DFT results

At the r2SCAN level, interstitial P diffusion in TiSi (Pnma, no. 62) (remark: not checked against measurements) shows a migration energy for three-dimensional diffusion excluding zero-point energy of 2.21 eV and a ZPE-corrected migration barrier for 3D diffusion of 2.20 eV.
According to HSE06 ΔSCF on r2SCAN geometries, a Hf–O defect pair (Hf_Al–O_i) in α-Al2O3 (R-3c, no. 167) (charge -1, atom: Hf with 7 O at 1.98 to 2.23 Å, part of the defect) (remark: such values missed their lab check, which had only other elements; the frozen core may make Hf's shifts 10 to 20% too large) has a Hf 4f XPS chemical shift vs. Hf on the Al site (q = +1) of -1.71 eV.
At the r2SCAN level, Zn at the Σ13 (510)[001] STGB in fcc Cu (one segregated atom for every 0.98 nm² of boundary) (remark: not checked against measurements) shows a segregation energy to the free surface, referenced to a substitutional solute in bulk Cu, most favourable site on either fracture surface (negative favours segregation) of -0.34 eV.
According to RPBE//rev-vdW-DF2, decomposition of adsorbed Hf(HCl)(NH)Cl2 to adsorbed Hf(NH)Cl2 and adsorbed HCl on Hf/N-terminated HfN(100) (remark: freeing the products takes more than this barrier; a reactant or product has no intact minimum; further bonds break past the saddle) has an energy barrier for the surface reaction from the adsorbed initial state of 0.01 eV.
According to rev-vdW-DF2//r2SCAN+rVV10, MoF6 on hydroxylated bixbyite In2O3(111) with 3.4 bridging OH per nm² (molecularly adsorbed at 0.56 per nm²) (remark: not checked against measurements; at best metastable, as a reacted form is lower in r2SCAN+rVV10; a bond of the surface opens) has an adsorption energy E_ads (negative = exothermic) of -1.53 eV.
According to HSE06 on r2SCAN geometries, InP (P63mc) (wurtzite structure, in shear on (0001) along [2-1-10], other stresses relaxed) (remark: the same calculation in r2SCAN missed its lab check) has a theoretical shear strength estimated at the r2SCAN peak-stress strain of 6.07 GPa.
According to rev-vdW-DF2, the reaction 1/2 [RhCl(PF3)2]2(g) → Rh(s) + 2 PF3(g) + 1/2 Cl2(g) (remark: this method missed its lab check, putting depositions too far uphill) has a free energy of reaction, ΔGr, at 300 °C and a partial pressure of 1 bar for each gas of -0.07 eV.
At the LDA level, a bilayer of SnSSe (S-Sn-Se from the bottom) on SnSSe (Se-Sn-S from the bottom) sliding from AcB CbA to AcB AcB stacking (sites lettered from the bottom, anions in capitals) (remark: not checked against measurements) shows a lattice constant set equal to that of the freestanding monolayer of 3.696 Å, a sliding barrier (out of AcB AcB stacking) of 44.96 meV per unit cell, a sliding barrier per area (out of AcB AcB stacking) of 3.800 meV/Å², a sliding barrier (out of AcB CbA stacking) of 7.40 meV per unit cell and a peak interlayer shear stress (out of AcB AcB stacking) of 732 MPa.
At the PBE0-D3(BJ)//ωB97X-D3(BJ) level, gas-phase protolytic ligand exchange between SnCl4 and HN(CH3)2 forming Sn(N(CH3)2)Cl3 and HCl shows a ΔHr(T = 298 K) of 63.1 kJ/mol.
At the HSE06 level, Nb incorporated on the Ge sublattice (Nb_Ge) in α-GeSe (chemical potentials referenced to the elemental phases) (remark: a hybrid suits this metal reservoir poorly; not checked against measurements) shows an E_form (EF at midgap) of 0.03 eV, a most stable charge state with the Fermi level at midgap of 0.00 e, a formation energy at the VBM for charge state +2 of -0.56 eV, a formation energy at the VBM for charge state +1 of -0.45 eV, a formation energy at the VBM for charge state 0 of 0.03 eV and a formation energy at the VBM for charge state -1 of 1.26 eV.
According to LAK ΔSCF on r2SCAN geometries, an O atom (of a hydroxyl; neighbours Ga at 2.00 Å (which has 5 O), In at 2.13 Å (5 O), In at 2.47 Å (5 O); H at 1.000 Å; 1.0 Å from the defect) at interstitial H (charge +1; as a hydroxyl; nearest metals Zn at 2.5 Å, Ga at 2.5 Å, Zn at 2.5 Å, In at 2.7 Å and In at 2.7 Å) in amorphous phase of In-Ga-Zn-O with 2:1:2 cation stoichiometry (remark: a learned potential made the glass; includes a lasting rearrangement of the glass; without the cell's charged background, about 0.2 eV higher per unit of positive charge) has an O 1s core-level binding energy shift relative to the O average in the defect-free film of 1.11 eV.
At the ωB97M-V/SMD//B3LYP-D4 level, the aqueous oxidation of the Ge-Ge bond of Ge(GeH3)3-GeH3 (a cluster model of germanium) by H2O2 with F⁻ (3 further explicit waters, etchant at 1 mol/L, its parts already together, one-step oxidation) (remark: this method missed its lab check; the change with temperature is unreliable; ωB97M-V's barriers for Ge and SiGe are far above those from measured etch rates) shows a maximum Gibbs energy rise from the reactants or any minimum to a later transition state at 80 °C of 171.1 kJ/mol and a common logarithm of the transition-state theory (TST) rate per bond per second with 1 molar pre-associated etchant at 80 °C of -12.4.
According to optB88-vdW//rev-vdW-DF2, MoOCl3 adsorbed on the Mo(110) surface precovered with 10.7 × 10^14 Si atoms/cm² (1.12 nm² of surface per periodic cell) (remark: the same calculation in rev-vdW-DF2 missed its lab check on clean surfaces; the surface itself rearranges) has an E_ads (negative if bound) of -2.39 eV.
At the LAK on r2SCAN geometries level, an O atom (bonded to 2 In and 1 Ga; 3.24 Å from the defect) at interstitial H (charge -1; as H on metal; nearest metals In at 1.8 Å, In at 2.0 Å, Ga at 2.7 Å, Ga at 2.9 Å and Ga at 3.0 Å) in amorphous In-Ga oxide (In:Ga = 1:2) (remark: such values missed their lab check; a learned potential made the glass; usually not the lowest form at this charge; the sign means little, as η is near 1) shows a ¹⁷O NMR quadrupolar coupling parameter C_Q of -4.05 MHz.
According to HISS, an O vacancy with added SH near the a-SiO2/a-InGaZnO4 interface (depth in a-InGaZnO4 = 1.3 Å, relative to interface 1) (remark: one site in one model; the passivant doesn't stay bonded at the defect; includes a wider rearrangement of the stack; an unsure charge correction; the same calculation in HSE06 missed its lab check) has an ε(+5/+1) − E_VBM, a-InGaZnO4 of 2.30 eV.
According to ωB97M-V//ωB97X-D3(BJ), the gas-phase dissociation VCl3(SMe)⁺ → VCl3 + SMe⁺ (rearranged) (remark: not checked against measurements; unsure, as CCSD(T) disagrees) has a reaction energy for dissociation at 0 K of 0.93 eV.
At the r2SCAN on r2SCAN+rVV10 geometries level, a freestanding ZrO2 membrane with (-111) faces and 6 cation layers, derived from the monoclinic P21/c polymorph (2 substitutional Ga (surface-layer Zr site) and 1 V_O per 44 Å² supercell, clean slab) (remark: the same calculation in r2SCAN+rVV10 missed its lab check) shows a ΔE_seg(Ga) relative to the middle of the film, < 0 if favorable of -0.695 eV per Ga.
According to RPBE at r2SCAN's lattice, a Hf–O defect pair (Hf_Al–O_N) in AlN (Cs geometry, charge q = -1) has an average distance between the defect O atom and 2 neighboring Al atoms of 1.789 Å.
According to HSE06 on r2SCAN geometries, an O atom (bonded to 2 In and 1 Ga; 2.82 Å from the defect) at an O vacancy holding one H (charge -1; as H on metal; the missing O was bonded to 3 Ga; nearest metals Ga at 1.7 Å, Ga at 1.7 Å, Ga at 1.7 Å, Ga at 3.5 Å and Ga at 3.7 Å) in amorphous phase of In-Ga-Zn-O with 1:4:1 cation stoichiometry (remark: such values missed their lab check; a learned potential made the glass; metals trap two of the electrons, and in HSE06 such forms are almost never as stable as charge +1) has a ¹⁷O NMR quadrupolar coupling parameter C_Q of 5.30 MHz.
At the LAK on r2SCAN geometries level, an O atom (bonded to 1 In and 2 Ga; 3.77 Å from the defect) at interstitial H (charge -1; as a hydroxyl; nearest metals Ga at 2.3 Å, In at 2.6 Å, In at 2.8 Å, Ga at 3.0 Å and In at 3.3 Å) in indium gallium oxide (amorphous, 3 In per 1 Ga) (remark: such values missed their lab check; a learned potential made the glass; the structure isn't a minimum in HSE06; it may ionize in a larger cell; metals trap two of the electrons, and in HSE06 such forms are almost never as stable as charge +1; includes a lasting rearrangement of the glass) shows a ¹⁷O NMR quadrupolar coupling parameter C_Q of 3.66 MHz.
According to DD-RSH-CAM, Cr incorporated on the C sublattice (Cr_C) in Si2CN4 (Aea2, no. 41) has a Cr–N nearest-neighbour bond length for charge -1 of 1.71 Å, an off-center distance of the Cr dopant, charge state -1 of 1.00 Å, a Cr–N nearest-neighbour bond length for charge -2 of 1.74 Å, an off-center distance of the Cr dopant, charge state -2 of 1.18 Å, a Cr–N nearest-neighbour bond length for charge -4 of 1.74 Å and an off-center distance of the Cr dopant, charge state -4 of 1.23 Å.
At the HSE06 level, Co on La's site in hexagonal La2O3 (P-3m1) (charge +2, spin 3, about Cs symmetry, nucleus: La with 7 O at 2.32 to 2.77 Å, 3.39 Å from the atom with the most spin) (remark: a lower, rearranged state exists) shows a ∫(ρ↑ − ρ↓) dV over the atom's Voronoi cell of -0.001 electrons, a s-orbital spin population in the atom's PAW sphere of 0.001 electrons, a l = 1 component of the spin population in the atom's PAW sphere of 0.003 electrons and a d contribution to the site's PAW-sphere spin magnetisation of -0.003 electrons.
At the optB88-vdW//rev-vdW-DF2 level, the reaction HCOOH* → HCO* + OH* on Ir(111) precovered with 1.9 (EtCp) per nm² (1.61 nm² cell) (remark: the same calculation in rev-vdW-DF2 missed its lab check on clean surfaces' barriers; any barrier to entering the layer is left out) shows a transition-state energy referenced to the vapour-phase reactant of -0.35 eV.
At the r2SCAN level, interstitial He diffusion in body-centered cubic Ta (path: the lowest for long-range travel) (remark: the same calculation in PBEsol missed its lab check) shows a migration volume (positive if pressure raises the barrier) of 0.4 Å^3, a strain derivative of the migration barrier for biaxial strain in the (110) plane (tensile positive), minimum over orientations of -13 meV/%, a biaxial strain sensitivity of the activation energy for migration, (110) plane, tension positive, signed maximum over orientations of 10 meV/% and a dE_m/dε (uniaxial stress ∥ [100], tensile ε > 0) of -1 meV/%.
According to r2SCAN+rVV10, the band of the Zr-O stretch of O bonded to Hf and Zr (mixed with the Zr-N stretch of N bonded to two C and Zr; Hf-O stretch of OH bonded to Hf and Zr; one mode per cell) at the reacting site after the step Hf-O-H* + Zr(NMe2)4 → Hf-O-Zr(NMe2)3* + HNMe2 (earlier: HfCl4 binds at O-H and loses Cl as HCl, then H2O replaces the grafted group's Cl with OH, releasing HCl (three times)) on α-cristobalite SiO2(101) with 4.9 single silanols per nm² (1.6 nm² cell) (remark: the product may have lower forms) has a ⟨d⟩ of the stretching bonds of 2.027 Å and a bond-parallel Cartesian force constant k∥ between the two bonded atoms of 11.9 eV/Å².
According to RPBE on rescaled r2SCAN geometries, a suspended (100)-oriented film, 0.84 nm in thickness, of PdSi (Pnma, no. 62) (12 atomic planes, both surfaces ending in Si 0.97 Å above the adjacent Pd plane as cut) (remark: this method missed its lab check on elements' work functions) has a WF of 4.70 eV.
According to ωB97M-V with measured sublimation enthalpies, the reaction Ni(tmeda)Cl2(g) + HCOOH(g) → Ni(s) + tmeda(g) + CO2(g) + 2 HCl(g) (tmeda: tetramethylethylenediamine) (remark: this method missed its lab check) has a reaction enthalpy at 298 K of 1.08 eV.
According to r2SCAN on r2SCAN+rVV10 geometries, the reaction In-O + NH3 → In-NH2 + H-O of one molecule with one In-O bond in amorphous InGaZnO4 (at one 2.13 Å bond picked as typical, with the attacked In bonded to 5 O, and the leaving O to 1 Ga, 2 Zn and 1 In at angles of 110°, 114° and 116° to the bond) (remark: barely checked against measurements; a learned potential made the glass; other bonds change too; probably about 0.2 eV too low, to judge by coupled cluster on molecules; the search is unsure in glasses with a metal; includes the molecule's move from another atom, where it may react more easily) has an activation barrier ΔE‡ referenced to the molecule's most stable precursor state at the bond of 2.04 eV.
According to harmonic transition-state theory on r2SCAN+rVV10//rev-vdW-DF2, the reaction HCOOH* → CHOH* + O* on Ru(10-15) precovered with 1.2 dmbd per nm² (1.69 nm² cell, dmbd: 2,3-dimethylbutadiene) (remark: the same calculation in rev-vdW-DF2 missed its lab check on clean surfaces' barriers; an adsorbed state may be short-lived) has a log10(k1/s⁻¹), forward step, T = 200 °C of 4.4, a log10(k1/s⁻¹), forward step, T = 300 °C of 5.9 and a log10(k1/s⁻¹), forward step, T = 400 °C of 7.0.
At the HSE06 level, a gallium vacancy near the interface of HfO2 with the (110) surface of GaAs (site 1.1 Å inside GaAs from interface 2, where the lower (110) face of GaAs meets HfO2, with 3 As and 1 O nearest neighbours) (remark: one site in one model; includes a wider rearrangement of the stack; the defect moves or rebonds away from this site; not converged with the cell's size; this method missed its lab check) shows a spacing of the (q/q−1) and (q+1/q) charge transition levels, U_eff = ε(q/q−1) − ε(q+1/q), at q = -1 of 1.44 eV and a spacing of the (q/q−1) and (q+1/q) charge transition levels, U_eff = ε(q/q−1) − ε(q+1/q), at q = -2 of -1.18 eV.
At the r2SCAN+rVV10 level, a bilayer of GaSe-type GaInS2 (S-In-Ga-S from the bottom) on GaSe midway between AbbA BaaB and AbbA CbbC stacking (sites lettered from the bottom, anions in capitals, strained to a common lattice) (remark: not checked against measurements) shows a relative stacking energy (reference: AbbA BaaB) of 15.57 meV per unit cell, a vertical distance between the nearest atomic planes of adjacent layers of 3.308 Å and an electrostatic potential of the top vacuum region relative to the bottom one of 333.8 mV.
According to HSE06, a Si–Zr defect pair (Si_Hf–Zr_Hf) in ferroelectric orthorhombic HfO2 (charge -1, spin 1/2, about C1 symmetry, nucleus: Hf with 7 O at 2.11 to 2.25 Å, 3.28 Å from the atom with the most spin) (remark: the electron may be partly the host's own) has a ∫(ρ↑ − ρ↓) dV over the atom's Voronoi cell of 0.007 electrons and a d contribution to the site's PAW-sphere spin magnetisation of 0.007 electrons.